{"compound": "Mg2SiGeSb4", "space_group": "I-4", "method": "r2SCAN+rVV10", "computed smallest direct gap [eV]": 1.049}
{"compound": "GaRb4I5", "space_group": "I4", "method": "SCAN", "computed smallest direct gap [eV]": 3.637}
{"compound": "W3S5Te", "space_group": "Cm", "method": "HSE06+D3(BJ)", "computed smallest direct gap [eV]": 1.652}
{"compound": "AlGaCaS4", "space_group": "Cmcm", "method": "HSE06", "computed smallest direct gap [eV]": 2.846}
{"compound": "ordered Mg0.5Cd0.5Te0.5S0.5", "space_group": "Pm", "system": "[001]–[010] shear strain: +5.4%", "method": "GW (G0W0 from r2SCAN)", "computed smallest direct gap [eV]": 2.204}
{"compound": "chalcopyrite copper gallium diselenide", "system": "(110) in-plane biaxial strain of +2.25%", "method": "HSEsol", "computed smallest direct gap [eV]": 1.260, "energy relative to the unstrained cell [meV/atom]": 8.806, "mean in-plane stress, positive in tension [GPa]": 2.837, "experiment": "unstrained CuGaSe2 (chalcopyrite, I-42d): band gap 1.68 eV (300 K)"}
{"compound": "ZnAsS3", "space_group": "C2/m", "system": "lattice fixed to that of ZnPS3", "method": "sX-LDA", "computed smallest direct gap [eV]": 2.438}
{"compound": "GaIn2N3", "space_group": "P-3m1", "system": "at 5 GPa", "method": "HSE06", "computed smallest direct gap [eV]": 1.903}